Calculated properties

In experiments on MgAl2O4 (Fd-3m), the cohesive energy is 6.101 eV per atom. In experiments on MgAl2O4 (spinel, Fd-3m), the density is 3.55 g/cm³ (given as specific gravity). r²SCAN gives the magnesium aluminum oxide MgAl2O4 (P3m1) an energy above the convex hull of 25 meV atom⁻¹, a cohesive energy per atom of 6.12 eV atom⁻¹ and a ρ of 3.59 g cm⁻³.